Computed values

We ran r2SCAN+rVV10 on CuScTe2 (P-3m1) (no spin) and found that its average volume per atom is 23.4 Å³/atom.

We ran r2SCAN on FeBe3Al2 (P63/mmc) and found that its net magnetic moment μ is 0.00 μB/atom.

When TlCuHfS3 (Cmcm) (temperature: 900, carriers: electrons, doping: 19) is calculated with r2SCAN's bands with HSE06's correction to the gap (with spin-orbit coupling), the calculated band gap including spin-orbit coupling is 1.73 eV.

When HgIn2Te4 (P-42m) is calculated with G0W0@r2SCAN (with r2SCAN's spin-orbit coupling added), the calculated Eg^dir (G0W0+SOC) is 1.30 eV and the calculated Eg,dir − Eg (G0W0+SOC) is 0.00 eV.

When KSc4B4O2N (P-3m1) is calculated with r2SCAN, the average volume per atom is 11.4 Å³/atom.

When FeSi3 (P21/m) is calculated with r2SCAN, the shear modulus G is 107 GPa and the modulus of elasticity is 261 GPa.

We ran PBEsol on Sc3S4 (Cmmm) (wavelength: 1064, thickness: 10) and found that its CIE a* is -5, its CIELAB b* is -8, its C* is 10, its flat-surface solar absorptance is 64 %, its T_vis (daylight, 10 nm thick film) is 63 % and its hyperbolic window width ΔE is 0.10 eV.

When CsAgCuTaTe4 (Pma2) is calculated with HSE06, the calculated direct gap Eg^dir is 1.99 eV and the calculated band gap including spin-orbit coupling is 1.67 eV.